Simulation summary

Task: estimate the RPBE result for Zr diffusion along the coincidence interface of Rh(111) with O-terminated α-quartz SiO2(0001) (matched at 13:4 surface cells, rotated by 13.9°, SiO2 strained by -1.5% and -1.5%) (remark: the same calculation in r2SCAN missed its lab check; an idealized interface; metastable, as the host can rebuild around the defect).
Answer: energy of the Zr_Rh–v_Rh pair above the most favourable Zr configuration there 1.05 eV and Zr interstitial(cy) energy relative to the Zr ground-state configuration there 1.30 eV